Calculated properties

| formula | space group | system | method | remark | substitution energy [eV] |
|---|---|---|---|---|---|
| Pt5Se9Te | P1 | Nb substituting for Pt (site 5 of 5), 1 in 10 | PBEsol | doubtful: it includes the strain energy of another functional's geometry | -0.18 |
| CdZn2S3 | #44 | Ag-on-Cd substitution, 1 in 5 | r2SCAN | - | 2.20 |
| orthorhombic perovskite CaZrO3 | - | C-on-O substitution (3-fold site), 1 in 24 | OFR2 | doubtful: it includes the strain energy of another functional's geometry | 8.81 |
| CaPd2Sn | P63/mmc | Zn substituting for Sn, 1 in 8 | r2SCAN | - | 0.51 |
| Ba2RuRhGe2 | P-4m2 | Ni substituting for Rh, 1 in 4 | PBEsol | - | 0.78 |
| Fe2Bi5O12 | #2 | S-on-O substitution (site 3 of 4), 1 in 24 | r²SCAN+rVV10 | not the ground state; doubtful: it includes the strain energy of another functional's geometry | 2.10 |
| hexagonal CsAlF4 | - | Sn-on-Al substitution, 1 in 6 | rMS-RPBEl | doubtful: it includes the strain energy of another functional's geometry | 5.98 |
| ordered Mg0.5Hg0.5S | #122 | As-on-S substitution, 1 in 16 | MACE-MPA-0+D3(BJ) (machine-learned potential) | - | 2.04 |
| rocksalt SnSe | #225 | Lu-on-Sn substitution, 1 in 16 | PET-OMat-S (machine-learned potential) | - | -2.71 |
| TaCo2P2 | #164 | Te-on-P substitution, 1 in 12 | r2SCAN | - | 3.31 |
| In3AlN3As | #156 | S-on-As substitution, 1 in 4 | HSE06 | doubtful: it includes the strain energy of another functional's geometry | -1.47 |
| HfCo4Ge6 | #121 | Sb-on-Ge substitution (site 1 of 2), 1 in 18 | PET-OMat-S (machine-learned potential) | - | 0.92 |
| In8Te3Se3S2 | #6 | Zn-on-In substitution (site 7 of 8), 1 in 16 | r²SCAN+D3(BJ) | - | 0.75 |
| La3Cu | #62 | Lu-on-La substitution (15-fold site), 1 in 24 | optB86b-vdW | doubtful: it includes the strain energy of another functional's geometry | 0.06 |
| InSb-IV | Cmcm | V substituting for In (site 2 of 2), 1 in 12 | BEEF-vdW | doubtful: it includes the strain energy of another functional's geometry | 1.02 |
| LaYSeS | #160 | In-on-Y substitution, 1 in 7 | r²SCAN+SOC | - | 3.30 |
| Sn5Te7 | #164 | In-on-Sn substitution (site 2 of 3), 1 in 15 | LDA | doubtful: it includes the strain energy of another functional's geometry | -0.20 |
| Lu2ScAlO6 | #12 | Ti-on-Sc substitution, 1 in 4 | r²SCAN+D3(BJ)-ATM | - | 1.74 |
| LaYNi4Ga2 | #187 | Co-on-Ni substitution (next to 3 Ga, 1 La, 3 Ni and 3 Y), 1 in 16 | LDA | doubtful: it includes the strain energy of another functional's geometry | 0.56 |
| ordered Hf1.5Zr0.5N | #164 | W-on-Zr substitution, 1 in 6 | HSE06 | - | 1.76 |
| TiP2O6F2 | #147 | Sb-on-P substitution, 1 in 6 | rVV10 | - | 4.44 |
| ordered InP0.75Sb0.25 | #1 | Se-on-Sb substitution (site 1 of 2), 1 in 4 | HSE06 | doubtful | -0.26 |
| Al | #139 | substitutional Pb dopant, 1 in 36 | LDA | doubtful: it includes the strain energy of another functional's geometry | 1.36 |
| Ca2InGaN2 | #99 | Y-on-Ca substitution (site 1 of 2), 1 in 8 | PBEsol | - | -1.58 |